Calculations on La4 Pt3 [No. 167] with r2SCAN meta-GGA yield a bulk modulus of 62 GPa. With r2SCAN meta-GGA, we obtain for B1 Be1 N1 O1 [No. 160] a bulk modulus of 299 GPa. Calculations on Mn4 Sb1 Te4 [No. 82] with r2SCAN meta-GGA yield a largest atom-resolved magnetic moment of 4.20 μB, a μ_0M of 0.70 T, an unsigned degree of spin polarisation at E_F of 100 % and an energy advantage of parallel spin alignment over the best alternative arrangement of 37 meV per magnetic atom. With r2SCAN+U, we obtain for the (01-15) facet of Mo1 O6 W1 [No. 146] (remark: may be polar) a surface energy of 0.92 J/m2. With HSE06 hybrid DFT, we obtain for Be1 C1 N2 Si2 [No. 119] a calculated energy band gap of 3.18 eV. With r2SCAN meta-GGA, we obtain for Al1 Nb2 Zn5 [No. 123] a bulk modulus of 136 GPa. With r2SCAN meta-GGA, we obtain for the (11-26) facet of Mo1 Nb3 O12 Pb1 Rb1 [No. 160] (remark: perhaps lowered by a distortion) a surface energy of 0.52 J/m2. With r2SCAN+rVV10, we obtain for CdIn6As4Se4 [F-43m] a calculated density of 5.39 g/cc and a cohesive energy (E_coh) of 3.17 eV atom⁻¹. Calculations on Ge1 Ni1 O4 [No. 65] with r2SCAN meta-GGA yield a calculated density of 6.03 g/cc, a decomposition energy ΔE_d (compound minus competing phases) of 85 meV atom⁻¹ and a cohesive energy (E_coh) of 4.59 eV atom⁻¹. Calculations on Cd3 Cu9 Ge1 Sb3 Se13 [No. 146] with r2SCAN meta-GGA yield an average volume per atom of 22.9 Å3/atom. With r2SCAN meta-GGA, we obtain for PbDyBi3Si3O13 [P3] a shear modulus μ of 40 GPa and an elastic modulus of 104 GPa. Calculations on Cs4Hg3Zn3Ge2Se12 [C2] with Boltzmann equation in r2SCAN yield a proportion of the phonon thermal conductivity due to interband tunnelling at 300 K in r2SCAN of 52 %, a ratio of largest to smallest principal lattice thermal conductivity at 300 K from the phonon Boltzmann equation at the r²SCAN level of 1.45, a lattice contribution to the thermal conductivity along the least conducting axis at 300 K, calculated by solving the BTE with the r²SCAN functional of 0.21 W/(m K), a mean relative phonon linewidth at 300 K (r2SCAN) of 5.8 % and an average κ_L at 300 K (BTE, r2SCAN) of 0.27 W/(m K).